Simulation summary

Task: estimate the r²SCAN+rVV10 result for a wurtzite-phase ZnO (0001) layer between two grounded N-terminated WN (0001) contacts (8 cation planes thick, NiAs-type WN strained to fit the film, abrupt single-domain model) (remark: this method missed its lab check; an electrode reconstructed; a band edge is near the Fermi level in r2SCAN+rVV10, so carriers may spill into the film; includes any change in the interface's bonding).
Answer: ΔΦ_B for electrons (P away from electrode − P toward electrode) -0.34 eV and λ_eff of the electrode/film interface -0.017 angstrom

Task: estimate the PBEsol on r²SCAN+rVV10 geometries result for (0001)-oriented wurtzite Al₀.₆₇Sc₀.₃₃N between short-circuited titanium-terminated TiN(111) electrodes (8 cation planes thick, ordered alloy with zigzag chains of the rarer cation, rock-salt TiN strained to fit the film, single domain, with 1/3 O added for each outermost cation at its top interface, at the bottom electrode) (remark: the same calculation in r2SCAN+rVV10 missed its lab check; the electrode is strained by up to 5.6%; an interface reacted; sensitive to spin; carriers spilled into the film in r2SCAN+rVV10, so barriers and fields reflect a pinned band edge, not the interface; includes any change in the interface's bonding).
Answer: ΔΦ_B for electrons (P away from electrode − P toward electrode) -1.07 eV

Q: What does RPBE on r²SCAN+rVV10 geometries give for a Hf₀.₅Zr₀.₅O₂(001) thin-film capacitor (polar Pca2_1 phase) with TaN(001) electrodes at zero bias (short circuit) (8 cation planes thick, ordered alloy, rock-salt TaN strained to fit the film, abrupt single-domain model, polarization counted from cubic fluorite) (remark: the same calculation in r2SCAN+rVV10 missed its lab check; the electrode is strained by up to 6.9%; includes any change in the interface's bonding)?
A: The ΔΦ_B for electrons (P away from electrode − P toward electrode) is 0.44 eV.

Q: What does r²SCAN+rVV10 give for a shorted metal-ferroelectric-metal structure of Pca2_1 HfO₂(001) with Cu(111) as top and bottom electrodes (8 cation planes thick, fcc Cu strained to fit the film, abrupt single-domain model, polarization counted from cubic fluorite) (remark: this method missed its lab check; the electrode is strained by up to 5.3%; includes any change in the interface's bonding)?
A: The ΔΦ_B for electrons (P away from electrode − P toward electrode) is -0.60 eV and the λ_eff of the electrode/film interface is -0.044 angstrom.

Q: What does LDA on r²SCAN+rVV10 geometries give for a shorted capacitor of wurtzite Al0.67Sc0.33N (0001) between W(110) electrodes (10 cation planes thick, ordered alloy with zigzag chains of the rarer cation, bcc W strained to fit the film, abrupt single-domain model) (remark: the same calculation in r2SCAN+rVV10 missed its lab check; includes any change in the interface's bonding)?
A: The ΔΦ_B for electrons (P away from electrode − P toward electrode) is -0.46 eV.

Task: estimate the TASK on r²SCAN+rVV10 geometries result for a shorted FeCAP made of (001)-oriented Pca21 ZrO₂ and (111)-oriented, titanium-terminated TiN electrodes (8 cation planes thick, rock-salt TiN strained to fit the film, abrupt single-domain model, polarization counted from cubic fluorite, with 1/2 O removed for each outermost cation at its top interface, at the top electrode) (remark: the same calculation in r2SCAN+rVV10 missed its lab check; a band edge is near the Fermi level in r2SCAN+rVV10, so carriers may spill into the film; electrons in the film probably pin an interface's barrier; includes any change in the interface's bonding).
Answer: ΔΦ_B for electrons (P away from electrode − P toward electrode) 0.90 eV

Task: estimate the RPBE on r²SCAN+rVV10 geometries result for (0001)-oriented wurtzite Zn₀.₆₇Mg₀.₃₃O between short-circuited silicon-terminated CoSi₂(111) electrodes (8 cation planes thick, ordered alloy with zigzag chains of the rarer cation, fluorite-type CoSi2 strained to fit the film, single domain) (remark: the same calculation in r2SCAN+rVV10 missed its lab check; an electrode reconstructed; an interface reacted; a band edge is near the Fermi level in r2SCAN+rVV10, so carriers may spill into the film; includes any change in the interface's bonding).
Answer: ΔΦ_B for electrons (P away from electrode − P toward electrode) -0.37 eV

Task: estimate the PBEsol with a finer k-mesh on r²SCAN+rVV10 geometries result for a shorted capacitor of polar (Pca21) Hf0.5Zr0.5O2 (111) between Pt(111) electrodes (6 cation planes thick, ordered alloy, fcc Pt strained to fit the film, abrupt single-domain model, polarization counted from cubic fluorite, with Al in place of all the outermost cations and 1/2 O removed for each outermost cation at its top interface, at the top electrode) (remark: the same calculation in r2SCAN+rVV10 missed its lab check; an electrode reconstructed; includes any change in the interface's bonding).
Answer: ΔΦ_B for electrons (P away from electrode − P toward electrode) -0.47 eV

Task: estimate the r²SCAN+rVV10 result for a shorted capacitor of wurtzite Al0.75Y0.25N (0001) between B-ended ZrB2(0001) electrodes (8 cation planes thick, ordered alloy with zigzag chains of the rarer cation, AlB2-type ZrB2 strained to fit the film, abrupt single-domain model) (remark: this method missed its lab check; the electrode is strained by up to 5.6%; includes any change in the interface's bonding).
Answer: ΔΦ_B for electrons (P away from electrode − P toward electrode) -1.05 eV and λ_eff of the electrode/film interface -0.038 angstrom

Q: What does r²SCAN+rVV10 give for a shorted metal-ferroelectric-metal structure of Pca2_1 Hf₀.₅Zr₀.₅O₂(001) with W(110) as top and bottom electrodes (8 cation planes thick, ordered alloy, at -1% biaxial strain, bcc W strained to fit the film, abrupt single-domain model, polarization counted from cubic fluorite) (remark: this method missed its lab check; includes any change in the interface's bonding)?
A: The ΔΦ_B for electrons (P away from electrode − P toward electrode) is -0.40 eV and the λ_eff of the electrode/film interface is -0.029 angstrom.

Task: estimate the r²SCAN+rVV10 result for a polar Pca2_1 ZrO₂(001) slab between two WSi₂(110) electrodes held at the same potential (8 cation planes thick, tetragonal WSi2 strained to fit the film, abrupt single-domain model, polarization counted from cubic fluorite) (remark: this method missed its lab check; the electrode is strained by up to 7.2%; includes any change in the interface's bonding).
Answer: ΔΦ_B for electrons (P away from electrode − P toward electrode) -1.06 eV and λ_eff of the electrode/film interface -0.069 angstrom

Q: What does PBEsol with a finer k-mesh on r²SCAN+rVV10 geometries give for a shorted metal-ferroelectric-metal structure of Pca2_1 Hf₀.₅Zr₀.₅O₂(001) with Mo(110) as top and bottom electrodes (8 cation planes thick, ordered alloy, bcc Mo strained to fit the film, abrupt single-domain model, polarization counted from cubic fluorite, with Zr in place of all the outermost cations at its top interface, at the bottom electrode) (remark: the same calculation in r2SCAN+rVV10 missed its lab check; includes any change in the interface's bonding)?
A: The ΔΦ_B for electrons (P away from electrode − P toward electrode) is 0.13 eV.